Calculated properties

According to r2SCAN+rVV10, ThHS (No. 139) has a G-modulus of 40 GPa and an E-modulus of 106 GPa. At the DFT (LDA) level, Ti3AlC2 MAX phase(10-11) surface shows a surface energy per unit area of 2.6 J/m2. According to a search for surface states (r2SCAN+rVV10), Ga4GeSb2Te (No. 121) (remark: may differ on a face or cut of like energy; a narrow gap among heavy atoms, without spin-orbit coupling) has a calculated energy depth to which empty surface states extend into the bandgap of 0.00 eV, a calculated intrusion of filled surface bands into the bulk gap of 0.00 eV and a calculated part of the energy gap Eg taken up by surface states of 0.00 eV. According to DFT-r2SCAN, NaAgGe (No. 44) has a V/N of 21 Å³/atom. At the r2SCAN+rVV10 level, MgCd2Te2S (Imm2) shows a net spin moment of 0.0 μ_B/atom. At the DFT-r2SCAN level, UAl4(100) surface (No. 74) shows a surface energy per unit area of 1.4 J/m2. According to DFT-r2SCAN, MoTc2B(112) surface (No. 63) has a surface energy per unit area of 3.2 J/m2. At the DFT-HSE06 level, MgGaO(BO3) (Pnma) shows a calculated smallest direct gap of 5.30 eV and a calculated band gap including spin-orbit coupling of 5.28 eV. According to a learned potential, quasi-harmonic to first order, on a structure that the potential relaxed and DFT didn't, MoPt3Si4 (Pnma) has a thermal expansion coefficient along the c axis at 300 K from a machine-learned potential of 9.3 ×10⁻⁶ K⁻¹. At the DFT-r2SCAN level, HoMn6Ge6 (No. 191) shows a crystal density of 8.20 g/cc, an E_compound − E_competing phases of 23 meV per atom and a Fermi-level density of states of 0.25 per eV per atom. At the the study of a defect (r2SCAN, against HSE06's band edges) level, interstitial Cu in BaSiO3 (R-3m) shows a defect formation energy (DFE) with EF at the center of the band gap, under defect-favoring growth conditions of 3.90 eV. At the DFT-r2SCAN level, Y4OSe3 (No. 139) shows a crystal density of 5.77 g/cc, an E_compound − E_competing phases of 254 meV per atom, a cohesive energy Ec of 5.44 eV per atom and a Fermi-level density of states of 0.40 per eV per atom. At the DFT-r2SCAN level, Pt2InBi (No. 187) shows a G-modulus of 40 GPa and an E-modulus of 108 GPa. According to DFT-r2SCAN, La3Pt4In4 (No. 71) has a crystal density of 10.72 g/cc, an E_compound − E_competing phases of -4 meV per atom, a cohesive energy Ec of 5.04 eV per atom and a Fermi-level density of states of 0.48 per eV per atom. According to DFT-r2SCAN, Mg5NbRh6(132) surface (No. 65) has a surface energy per unit area of 1.8 J/m2. At the DFT-HSE06 level, Ga4AsP3 (No. 215) shows a calculated band gap of 1.9 eV. In the lab, GaP0.75As0.25 (alloy, F-43m) shows a band gap of 2.12 eV (300 K, indirect, single-crystal epitaxial film, optical measurement).